{"compound": "tetragonal Th2Al (1 0 1) surface", "space_group": "I4/mcm", "system": "thickness t = 6.7 Å", "method": "r2SCAN+SOC", "remark": "doubtful: it includes the strain energy of another functional's geometry", "surface energy γ [J/m^2]": 1.32}
{"compound": "monoclinic InTaS2Se2 (0 0 1) surface", "space_group": "P21/c", "system": "thickness t = 12.7 Å", "method": "PBE", "remark": "doubtful: it includes the strain energy of another functional's geometry", "surface energy γ [J/m^2]": 0.04}
{"compound": "orthorhombic InGaP2 (1 0 0) surface", "space_group": "Pmn21", "system": "thickness t = 8.0 Å", "method": "LDA", "remark": "doubtful: it includes the strain energy of another functional's geometry", "surface energy γ [J/m^2]": 0.73}
{"compound": "Ga4AlAs5", "space_group": "R3m", "system": "(11-20) surface, 4.1 Å film", "method": "PBE", "surface energy γ [J/m^2]": 0.46}